Al3AuO6 (P-1)
functional: DFT-r2SCAN
computed band gap Eg: 2.03 eV

Co2Cu4AgAl (Pmm2)
functional: OFR2
computed band gap Eg: 0.00 eV

Mn2Fe3Tl4 (P-3m1), at 12 GPa
functional: vdW-DF-cx
computed band gap Eg: 0.00 eV

WMoO6 (R3m), -1.5% biaxial strain in the (0001) plane
functional: DFT-HSE06
computed band gap Eg: 3.29 eV

TiSnS2Se2 (Cm), -0.8% uniaxial strain along [010]
functional: HSE06+D3(BJ)
computed band gap Eg: 0.00 eV

GeHF3 (P6_3), at 8 GPa
functional: HSE06+D3
computed band gap Eg: 8.79 eV

V8Pt (I4/mmm)
functional: DFT-HSE06
computed band gap Eg: 0.00 eV

ZrNiSi3 (Cmmm), at 6 GPa
functional: DFT-HSE06
computed band gap Eg: 0.00 eV